{"formula": "an O vacancy in amorphous InGaZnO4", "case": "168-atom sample no. 8", "xc": "DD-PBE0 + transition-state theory with r2SCAN prefactors", "remark": "a learned potential made the glass; not checked against measurements; corrected for the glass's own relaxation; a lower path may be missing", "log10 of the diffusivity's Arrhenius prefactor in cm²/s (charge +2, 100 to 400 °C)": -1.7}
{"formula": "hydrogen interstitial defect in amorphous In-Ga-Zn oxide of metal composition In:Ga:Zn = 1:3:6", "case": "structure 2, 154 atoms per cell", "xc": "r2SCAN + transition-state theory", "remark": "a learned potential made the glass; the activation energy is too high, to judge by measurements", "log10 of the diffusivity's Arrhenius prefactor in cm²/s (charge +1, 100 to 400 °C)": -0.7}